Relaxed structures from a DFT study of an ordered monolayer of the phosphonic acid C12H27O3P (R-PO(OH)2 → RPO3* + H2, R = dodecyl) on bare Ag(111)

They can include metastable forms, forms that only their symmetry keeps from distorting, and reference structures, such as a clean host or a free molecule. Many lattices were held, and may come from another functional. Learned potentials proposed many of the starting structures, and made any amorphous part.

A slab (12 Ag, 12 C, 25 H, 3 O and 1 P atoms), relaxed in rev-vdW-DF2 with the first 6 atoms held:
53
Lattice="-4.3238 2.4964 0 0 -4.9927 0 0 0 42" pbc="T T F"
Ag 0 -3.328 1
Ag -1.441 -0.832 1
Ag -2.882 1.664 1
Ag -2.883 -1.664 3.354
Ag 0 -1.664 3.354
Ag -1.441 0.832 3.354
Ag -1.363 -2.461 5.746
Ag -2.878 -0.089 5.705
Ag -0.075 0.038 5.759
Ag -2.859 1.572 7.773
Ag -0.025 -3.385 8.351
Ag -1.378 -0.841 8.386
O -2.804 -2.14 9.703
O -4.087 0.686 10.004
O -1.519 0.699 10.208
P -2.829 1.473 10.463
H -1.848 -1.305 12.074
C -3.047 -3.103 12.205
H -4.045 -2.627 12.235
H -1.006 -2.675 12.805
C -1.982 -2.156 12.766
H -3.109 0.951 12.782
H -3.36 -1.147 14.088
H -1.201 0.164 14.119
C -2.376 -1.654 14.157
H -2.535 -2.517 14.833
C -1.371 -0.697 14.794
H -0.389 -1.2 14.893
H -2.806 0.317 16.055
H -0.656 -3.358 16.151
C -1.825 -0.187 16.162
C -0.838 -4.219 16.823
H -2.004 -1.048 16.835
H -4.181 -2.225 16.939
H -2.291 -3.206 18.066
C -1.311 -3.709 18.184
H -0.141 -1.888 18.186
C -0.329 -2.752 18.854
H -1.496 0.422 18.854
H -3.673 -0.76 18.972
H -1.786 -1.742 20.095
C -0.808 -2.249 20.215
H -3.966 2.071 20.243
H -1 -3.115 20.877
C -4.152 1.198 20.899
H -3.172 0.694 21.012
H -1.283 -0.304 22.151
H -3.446 -1.478 22.33
C -0.307 -0.813 22.268
C -3.639 -2.37 22.949
H -0.498 -1.687 22.917
H -2.671 -2.871 23.114
H -4.009 -2.026 23.928

A slab (12 Ag, 12 C, 25 H, 3 O and 1 P atoms), relaxed in rev-vdW-DF2 with the first 6 atoms held:
53
Lattice="-4.3238 2.4964 0 0 -4.9927 0 0 0 42" pbc="T T F"
Ag 0 -3.328 1
Ag -1.441 -0.832 1
Ag -2.882 1.664 1
Ag -2.883 -1.664 3.354
Ag 0 -1.664 3.354
Ag -1.441 0.832 3.354
Ag -1.363 -2.456 5.741
Ag -2.877 -0.084 5.7
Ag -0.074 0.043 5.753
Ag -2.86 1.579 7.767
Ag -0.026 -3.366 8.342
Ag -1.372 -0.821 8.386
O -2.802 -2.112 9.69
O -4.084 0.716 9.989
O -1.519 0.73 10.211
P -2.829 1.505 10.456
H -1.857 -1.269 12.072
C -3.06 -3.064 12.195
H -4.055 -2.584 12.217
H -1.019 -2.642 12.804
C -1.995 -2.122 12.762
H -3.129 0.991 12.774
H -3.377 -1.113 14.079
H -1.215 0.196 14.11
C -2.394 -1.619 14.152
H -2.554 -2.483 14.827
C -1.387 -0.663 14.787
H -0.406 -1.169 14.885
H -0.657 -3.325 16.134
H -2.813 0.359 16.052
C -1.834 -0.149 16.155
C -0.838 -4.186 16.807
H -2.014 -1.009 16.83
H -4.182 -2.196 16.914
H -2.275 -3.167 18.065
C -1.296 -3.674 18.173
H -0.122 -1.855 18.168
C -0.303 -2.72 18.834
H -1.478 0.457 18.844
H -3.647 -0.731 18.939
H -1.74 -1.708 20.097
C -0.764 -2.222 20.203
H -3.906 2.089 20.226
H -0.955 -3.091 20.863
C -4.092 1.215 20.88
H -3.115 0.703 20.979
H -1.2 -0.282 22.155
H -3.356 -1.469 22.308
C -0.226 -0.797 22.257
C -3.542 -2.362 22.927
H -0.413 -1.672 22.906
H -2.573 -2.868 23.072
H -3.893 -2.02 23.914

A slab (12 Ag, 12 C, 25 H, 3 O and 1 P atoms), relaxed in rev-vdW-DF2 with the first 6 atoms held:
53
Lattice="-4.3238 2.4964 0 0 -4.9927 0 0 0 42" pbc="T T F"
Ag 0 -3.328 1
Ag -1.441 -0.832 1
Ag -2.882 1.664 1
Ag -2.883 -1.664 3.354
Ag 0 -1.664 3.354
Ag -1.441 0.832 3.354
Ag -0.017 -4.958 5.706
Ag -2.905 -0.036 5.721
Ag -1.404 -2.499 5.778
Ag -3.012 1.67 7.918
Ag -1.488 -0.751 8.025
Ag -4.225 -0.879 8.51
O -1.948 -3.793 9.768
O -0.693 -1.613 9.921
O -3.217 -1.643 10.432
P -1.898 -2.41 10.527
H -0.509 -3.308 12.192
C -1.504 -2.831 12.236
H -2.694 0.355 12.188
H -1.409 -1.89 12.807
C -2.542 1.221 12.859
H -3.519 1.737 12.919
H -3.286 -1.078 14.221
H -1.129 0.236 14.166
C -2.114 0.74 14.246
H -1.951 -3.382 14.91
C -3.113 -0.215 14.895
H -4.095 0.289 14.994
H -1.677 -1.227 16.157
H -3.832 -2.537 16.258
C -2.657 -0.72 16.263
C -3.646 -1.675 16.928
H -2.474 0.144 16.932
H -0.301 -3.665 17.045
H -2.194 -2.693 18.168
C -3.171 -2.183 18.289
H -0.026 -1.503 18.304
H -2.977 -1.321 18.956
C -4.155 1.859 18.967
H -0.807 -0.128 19.09
H -2.694 0.849 20.204
C -3.67 1.36 20.328
H -0.521 -2.955 20.372
H -3.471 -2.764 20.985
C -0.327 -2.08 21.021
H -1.304 -1.57 21.136
H -3.193 -0.575 22.27
C -4.166 -0.062 22.39
H -1.036 -4.383 22.472
H -3.967 0.815 23.032
C -0.832 -3.49 23.086
H -1.796 -2.984 23.258
H -0.452 -3.833 24.062

A slab (28 Ag, 24 C, 50 H, 6 O and 2 P atoms), relaxed in rev-vdW-DF2 with the first 14 atoms held:
110
Lattice="-10.089 -2.4964 0 0 -4.9927 0 0 0 42" pbc="T T F"
Ag -7.206 -5.825 1
Ag -4.324 -5.825 1
Ag -8.648 -3.328 1
Ag -5.765 -3.328 1
Ag -2.882 -3.328 1
Ag 0 -3.328 1
Ag -1.441 -0.832 1
Ag -8.648 -6.657 3.354
Ag -7.206 -4.161 3.354
Ag -4.324 -4.161 3.354
Ag -1.441 -4.161 3.354
Ag -5.765 -1.664 3.354
Ag -2.883 -1.664 3.354
Ag 0 -1.664 3.354
Ag -8.68 -4.978 5.719
Ag -5.806 -5.033 5.675
Ag -4.323 -2.516 5.727
Ag -1.503 -2.51 5.734
Ag -0.008 -0.03 5.721
Ag -2.901 -4.98 5.754
Ag -7.276 -2.518 5.754
Ag -5.796 -3.391 7.919
Ag -0.045 -3.351 7.935
Ag -7.346 -5.76 8.044
Ag -4.267 -5.773 8.016
Ag -1.487 -0.772 8.038
Ag -2.868 -3.256 8.363
Ag -8.605 -3.243 8.452
O -5.788 -5.755 9.641
O -9.138 -5.432 9.948
O -4.588 -2.991 9.911
O -0.369 -0.771 9.939
O -1.62 -2.991 10.229
O -7.129 -2.88 10.19
P -5.798 -2.146 10.403
P -0.315 -2.228 10.529
H -4.368 -4.941 11.601
C -5.55 -1.692 12.128
H -3.406 -1.34 12.116
H -9.059 -2.735 12.164
C -4.333 -5.77 12.329
C -0.145 -2.05 12.328
H -6.476 -6.164 12.429
H -8.106 -4.164 12.536
H -5.477 -2.614 12.729
H -1.105 -1.617 12.665
C -9.062 -3.66 12.77
H -0.082 -3.067 12.756
H -3.177 -3.42 13.259
C -4.31 -5.201 13.747
H -5.271 -4.68 13.937
H -2.192 -4.747 13.873
H -7.996 -6.47 14.025
C -3.162 -4.23 14.014
C -9.129 -3.299 14.259
H -4.273 -6.026 14.485
H -7.025 -2.864 14.531
H -0.013 -0.317 14.47
C -7.999 -2.362 14.692
H -9.112 -4.219 14.877
H -2.091 -1.844 15.043
C -3.235 -3.644 15.423
H -4.207 -3.126 15.549
H -1.13 -3.193 15.655
H -6.931 -5.072 15.802
C -2.105 -2.679 15.77
C -8.081 -6.874 16.142
H -3.245 -4.471 16.161
H -9.051 -6.364 16.306
H -5.97 -6.441 16.369
C -6.94 -5.923 16.512
H -8.078 -2.751 16.827
H -1.07 -0.319 16.866
C -2.227 -2.122 17.188
H -3.202 -1.605 17.291
H -0.128 -1.681 17.479
H -5.854 -3.592 17.574
C -1.103 -1.165 17.579
C -7.018 -5.383 17.94
H -2.259 -2.963 17.908
H -7.984 -4.858 18.082
H -4.905 -4.96 18.165
C -5.872 -4.433 18.295
H -7.03 -6.228 18.656
H -0.081 -3.819 18.721
C -1.251 -0.628 19.002
H -2.225 -5.099 19.094
H -9.242 -2.697 19.325
C -0.128 -4.674 19.423
H -4.789 -2.091 19.379
C -5.961 -3.883 19.719
H -1.3 -1.477 19.71
H -6.925 -3.351 19.845
H -3.849 -3.468 19.961
C -4.815 -2.94 20.089
H -5.988 -4.726 20.436
H -9.168 -4.84 20.58
C -0.279 -4.147 20.851
H -1.25 -3.624 20.94
H -8.261 -6.224 21.224
H -3.712 -5.6 21.204
C -9.233 -5.705 21.26
C -4.911 -2.404 21.519
H -0.33 -5.002 21.551
H -5.875 -1.875 21.642
H -2.79 -1.991 21.828
C -3.76 -1.469 21.889
H -4.941 -3.257 22.223
H -9.369 -5.32 22.283
H -3.866 -1.079 22.914

A slab (28 Ag, 24 C, 50 H, 6 O and 2 P atoms), relaxed in rev-vdW-DF2 with the first 14 atoms held:
110
Lattice="-10.089 -2.4964 0 0 -4.9927 0 0 0 42" pbc="T T F"
Ag -7.206 -5.825 1
Ag -4.324 -5.825 1
Ag -8.648 -3.328 1
Ag -5.765 -3.328 1
Ag -2.882 -3.328 1
Ag 0 -3.328 1
Ag -1.441 -0.832 1
Ag -8.648 -6.657 3.354
Ag -7.206 -4.161 3.354
Ag -4.324 -4.161 3.354
Ag -1.441 -4.161 3.354
Ag -5.765 -1.664 3.354
Ag -2.883 -1.664 3.354
Ag 0 -1.664 3.354
Ag -8.677 -4.976 5.714
Ag -5.801 -5.031 5.677
Ag -4.321 -2.515 5.73
Ag -1.501 -2.508 5.73
Ag -0.004 -0.029 5.721
Ag -2.899 -4.98 5.755
Ag -7.273 -2.516 5.752
Ag -5.801 -3.39 7.92
Ag -0.044 -3.343 7.93
Ag -7.345 -5.758 8.037
Ag -4.268 -5.767 8.022
Ag -1.486 -0.766 8.036
Ag -2.871 -3.251 8.35
Ag -8.616 -3.241 8.453
O -5.799 -5.735 9.647
O -9.153 -5.412 9.941
O -4.598 -2.97 9.906
O -0.394 -0.757 9.953
O -1.635 -2.987 10.213
O -7.141 -2.866 10.171
P -5.811 -2.131 10.397
P -0.336 -2.221 10.525
H -4.386 -4.95 11.624
C -5.58 -1.699 12.128
H -3.435 -1.36 12.136
H -9.065 -2.766 12.185
C -4.361 -5.786 12.347
C -0.172 -2.07 12.325
H -6.506 -6.171 12.427
H -8.128 -4.212 12.537
H -0.12 -3.093 12.739
H -5.515 -2.629 12.719
H -1.127 -1.63 12.667
C -9.078 -3.699 12.778
H -3.203 -3.448 13.301
C -4.345 -5.229 13.768
H -2.227 -4.786 13.909
H -5.305 -4.705 13.955
C -3.195 -4.265 14.048
H -8.003 -6.531 14.053
C -9.142 -3.358 14.271
H -4.316 -6.06 14.5
H -0.025 -0.376 14.49
H -7.036 -2.931 14.55
C -8.01 -2.429 14.713
H -9.126 -4.286 14.877
H -2.121 -1.894 15.093
C -3.273 -3.691 15.462
H -4.245 -3.172 15.587
H -1.168 -3.247 15.71
H -6.939 -5.152 15.844
C -2.142 -2.73 15.818
C -8.096 -6.953 16.166
H -3.287 -4.523 16.193
H -9.066 -6.443 16.329
H -5.987 -1.532 16.417
C -6.958 -6.006 16.551
H -8.098 -2.835 16.844
H -1.108 -0.375 16.914
C -2.271 -2.174 17.235
H -3.246 -1.654 17.333
H -0.172 -1.738 17.534
H -5.884 -3.68 17.637
C -1.147 -1.219 17.63
C -7.052 -5.472 17.98
H -2.309 -3.014 17.956
H -8.02 -4.948 18.111
H -4.943 -5.05 18.234
C -5.912 -4.524 18.354
H -7.073 -6.321 18.692
H -0.126 -3.869 18.766
H -2.268 -5.145 19.139
C -1.296 -0.677 19.05
H -9.287 -2.747 19.368
C -0.171 -4.724 19.468
H -4.844 -2.188 19.457
C -6.019 -3.98 19.778
H -1.347 -1.524 19.761
H -6.985 -3.45 19.894
H -3.911 -3.564 20.05
C -4.879 -3.038 20.166
H -6.054 -4.826 20.492
H -9.211 -4.888 20.623
C -0.318 -4.198 20.897
H -1.29 -3.677 20.991
H -8.299 -6.271 21.264
C -9.273 -5.754 21.304
H -3.794 -5.698 21.29
H -0.364 -5.053 21.596
C -4.995 -2.503 21.594
H -5.962 -1.977 21.705
H -2.88 -2.085 21.933
C -3.851 -1.565 21.979
H -9.406 -5.368 22.327
H -5.032 -3.356 22.299
H -3.972 -1.171 23

A slab (28 Ag, 24 C, 50 H, 6 O and 2 P atoms), relaxed in rev-vdW-DF2 with the first 14 atoms held:
110
Lattice="-10.089 -2.4964 0 0 -4.9927 0 0 0 42" pbc="T T F"
Ag -7.206 -5.825 1
Ag -4.324 -5.825 1
Ag -8.648 -3.328 1
Ag -5.765 -3.328 1
Ag -2.882 -3.328 1
Ag 0 -3.328 1
Ag -1.441 -0.832 1
Ag -8.648 -6.657 3.354
Ag -7.206 -4.161 3.354
Ag -4.324 -4.161 3.354
Ag -1.441 -4.161 3.354
Ag -5.765 -1.664 3.354
Ag -2.883 -1.664 3.354
Ag 0 -1.664 3.354
Ag -5.777 -5.086 5.661
Ag -8.6 -4.941 5.749
Ag -4.297 -2.508 5.709
Ag -1.508 -2.495 5.726
Ag -7.326 -2.449 5.717
Ag -0.047 -0.072 5.694
Ag -2.898 -5.006 5.842
Ag -5.861 -3.42 7.73
Ag -10.086 -5.881 7.794
Ag -4.32 -5.862 8.151
Ag -7.269 -5.854 8.349
Ag -2.89 -3.337 8.26
Ag -1.462 -0.882 8.252
Ag -8.658 -3.379 8.427
O -5.637 -2.007 9.67
O -4.347 -4.192 9.912
O -0.157 -1.942 9.904
O -8.908 -6.618 10.013
O -1.398 -4.162 9.973
O -6.924 -4.174 10.074
P -5.614 -3.414 10.377
P -0.126 -3.407 10.459
H -4.276 -1.277 11.699
C -5.474 -3.032 12.132
H -8.971 -4.005 12.208
H -3.338 -2.676 12.239
C -0.121 -3.282 12.268
H -6.42 -2.53 12.401
C -4.276 -2.117 12.417
H -1.08 -2.81 12.55
H -8.08 -5.48 12.564
H -0.123 -4.307 12.682
H -5.422 -3.974 12.707
C -9.025 -4.948 12.785
H -3.162 -4.774 13.399
C -4.307 -1.566 13.84
H -5.272 -6.036 14.002
H -2.194 -1.124 14.01
C -3.162 -5.595 14.143
H -7.957 -2.818 14.104
C -9.118 -4.627 14.28
H -10.087 -4.129 14.486
H -7.011 -4.229 14.588
H -4.294 -2.398 14.571
C -7.981 -3.718 14.75
H -9.127 -5.562 14.874
H -2.097 -3.222 15.183
C -3.245 -5.022 15.555
H -4.216 -4.501 15.68
H -1.139 -4.578 15.787
H -6.918 -6.459 15.914
C -2.112 -4.061 15.906
C -8.076 -3.27 16.209
H -3.259 -0.86 16.287
H -9.045 -2.759 16.375
H -5.967 -2.849 16.466
C -6.936 -2.33 16.608
H -8.082 -4.154 16.875
H -1.075 -1.707 17.008
C -2.229 -3.513 17.327
H -3.204 -2.996 17.437
H -0.129 -3.073 17.608
H -5.861 -5.013 17.709
C -1.104 -2.557 17.718
H -2.258 -4.358 18.042
C -7.026 -1.816 18.044
H -7.993 -6.287 18.187
H -4.916 -1.394 18.291
C -5.884 -5.862 18.42
H -7.041 -2.672 18.746
H -0.081 -0.223 18.869
C -1.244 -2.029 19.144
H -2.218 -1.51 19.246
H -9.235 -4.097 19.455
H -4.814 -3.53 19.524
C -0.12 -1.084 19.565
C -5.981 -5.326 19.848
H -1.287 -2.884 19.847
H -6.947 -4.798 19.975
H -3.871 -4.908 20.096
C -4.839 -4.384 20.229
H -6.009 -6.175 20.558
H -9.157 -6.251 20.742
C -0.263 -0.572 20.998
H -1.234 -5.045 21.101
H -3.75 -2.052 21.348
C -9.216 -7.126 21.411
H -8.243 -2.65 21.36
C -4.936 -3.858 21.662
H -0.307 -1.435 21.689
H -5.904 -3.337 21.79
H -2.818 -3.43 21.968
C -3.791 -2.915 22.032
H -9.344 -6.755 22.441
H -4.957 -4.714 22.362
H -3.897 -2.528 23.058

A slab (16 Ag, 12 C, 25 H, 3 O and 1 P atoms), relaxed in rev-vdW-DF2 with the first 8 atoms held:
57
Lattice="2.8826 4.9927 0 -2.8826 4.9927 0 0 0 42" pbc="T T F"
Ag 0 1.664 1
Ag -1.441 4.161 1
Ag 1.441 4.161 1
Ag 0 6.657 1
Ag 0 3.329 3.354
Ag -1.441 5.825 3.354
Ag 1.441 5.825 3.354
Ag 0 8.321 3.354
Ag 0.002 5.019 5.73
Ag 2.874 4.986 5.671
Ag 1.429 7.462 5.717
Ag -1.422 7.484 5.757
Ag -1.418 4.112 7.929
Ag -0.055 1.668 8.005
Ag 1.387 4.154 8.024
Ag -0.002 6.655 8.453
O -1.899 5.685 9.734
O 0.782 8.16 10.073
O 1.554 4.655 10.187
P 0.183 9.536 10.489
H 0.315 1.996 11.829
C -2.362 4.861 12.233
H -1.27 4.729 12.332
C 0.109 1.29 12.654
H 1.899 6.32 12.822
H 0.036 9.076 12.847
H 0.63 3.863 13.48
H -0.931 6.706 13.685
C 0.865 1.755 13.899
C 0.494 3.172 14.336
H -0.584 3.212 14.589
H -2.189 6.043 14.736
H 1.071 5.784 15.14
H -0.488 8.631 15.263
C 1.317 3.667 15.526
C 0.949 5.078 15.985
H -0.128 5.109 16.249
H 1.198 2.963 16.373
H -1.356 2.688 16.811
H -0.03 0.539 16.911
C 1.776 5.56 17.176
C 1.409 6.967 17.65
H 0.334 6.995 17.917
H 1.658 4.848 18.016
H -0.911 4.569 18.486
H 0.433 2.428 18.567
C -0.641 2.45 18.841
C -1.011 3.852 19.324
H -2.082 3.871 19.61
H -0.752 1.732 19.676
H 0.904 4.313 20.219
H -0.432 6.474 20.159
C -0.166 4.335 20.505
C -0.545 5.74 20.974
H -0.271 3.62 21.342
H -1.597 5.777 21.305
H 0.084 6.073 21.815

A slab (16 Ag, 12 C, 25 H, 3 O and 1 P atoms), relaxed in rev-vdW-DF2 with the first 8 atoms held:
57
Lattice="2.8826 4.9927 0 -2.8826 4.9927 0 0 0 42" pbc="T T F"
Ag 0 1.664 1
Ag -1.441 4.161 1
Ag 1.441 4.161 1
Ag 0 6.657 1
Ag 0 3.329 3.354
Ag -1.441 5.825 3.354
Ag 1.441 5.825 3.354
Ag 0 8.321 3.354
Ag -1.421 2.481 5.723
Ag 1.418 2.493 5.727
Ag 0.004 4.98 5.672
Ag 0.007 0.025 5.759
Ag 0.04 6.665 7.935
Ag -1.458 4.122 7.998
Ag 1.468 4.109 8.009
Ag -0.067 1.633 8.782
O -0.897 6.027 9.847
O -0.688 3.5 10.145
O 1.431 4.971 10.122
P -0.068 4.874 10.523
H -0.054 7.296 11.875
C -0.258 5.171 12.294
H -1.336 5.022 12.485
C 0.167 6.594 12.699
H 1.264 6.63 12.843
H 0.284 4.392 12.856
H -0.344 9.171 13.512
H -1.653 7.018 13.77
C -0.561 7.067 13.957
C -0.191 8.491 14.374
H -1.992 3.547 14.61
H -0.367 6.372 14.797
H 2.12 6.118 15.158
H 0.803 3.97 15.321
C 1.883 4.004 15.569
C 2.256 5.42 16.008
H -2.429 5.456 16.256
H -0.867 8.302 16.422
H -1.191 3.038 16.817
H 0.365 5.885 16.956
C 1.445 5.914 17.206
C -1.062 2.332 17.661
H 0.017 2.361 17.913
H 1.575 5.21 18.05
H -1.616 4.936 18.48
H -0.073 7.787 18.601
C 1.005 7.813 18.858
C -1.503 4.227 19.323
H -0.428 4.25 19.592
H 1.129 7.104 19.7
H 0.825 1.86 20.151
H 2.362 4.697 20.24
C -2.33 4.718 20.511
C -1.941 6.123 20.969
H -0.886 6.156 21.29
H -2.217 4.006 21.351
H 0.322 1.472 21.814

A slab (16 Ag, 12 C, 25 H, 3 O and 1 P atoms), relaxed in rev-vdW-DF2 with the first 8 atoms held:
57
Lattice="2.8826 4.9927 0 -2.8826 4.9927 0 0 0 42" pbc="T T F"
Ag 0 1.664 1
Ag -1.441 4.161 1
Ag 1.441 4.161 1
Ag 0 6.657 1
Ag 0 3.329 3.354
Ag -1.441 5.825 3.354
Ag 1.441 5.825 3.354
Ag 0 8.321 3.354
Ag -1.433 2.516 5.724
Ag 1.43 2.5 5.674
Ag -0.022 4.979 5.726
Ag -2.864 4.972 5.76
Ag -0.006 6.623 7.935
Ag -0.052 1.678 8.002
Ag 1.426 4.199 8.009
Ag -1.426 4.217 8.8
O -0.017 7.673 9.898
O -2.146 6.247 10.085
O 0.589 3.826 10.151
P 1.432 2.575 10.529
H 0.531 8.823 12.03
C -1.164 7.496 12.313
H -0.711 6.501 12.475
H 0.747 2.509 12.838
C -0.213 8.598 12.813
H 2.106 4.543 12.977
H -0.63 4.433 13.681
H 1.041 7.218 13.891
C 0.532 8.184 14.084
C -1.309 4.217 14.531
H -1.809 5.176 14.77
H -0.184 7.99 14.906
H 1.24 5.007 15.338
H 0.023 2.801 15.479
C -0.482 3.755 15.731
C 0.563 4.774 16.184
H 0.06 5.729 16.437
H -1.158 3.521 16.577
H 0.229 0.569 17.008
H 1.896 3.351 17.126
C 1.389 4.303 17.381
C 2.43 5.321 17.847
H 1.923 6.273 18.103
H 0.709 4.063 18.222
H -0.802 6.121 18.684
H -2.001 3.898 18.786
C -2.514 4.846 19.046
C -1.48 5.867 19.522
H 0.888 1.819 19.791
H 2.568 4.598 19.882
H -0.14 4.444 20.448
H 1.078 6.673 20.362
C -0.652 5.388 20.715
C 0.378 6.42 21.176
H -0.113 7.357 21.488
H -1.331 5.138 21.552
H 0.973 6.052 22.027
